Calculations on a neutral oxygen vacancy defect (Vac(O)) (next to 1 Mn, 3 Na and 2 Sn) in SnMnNa2O4 [P2/m, #10] (32-atom cell) with DFT (PBEsol) yield a density of electronic states g(E) within roughly 0.4 eV on either side of the Fermi level of 0.182 states/eV per atom, a degree of spin polarisation around E_F of 72.88 %, a M_tot per cell of 18.02 μB and a maximum spin magnetic moment on a single atom of 4.136 μB.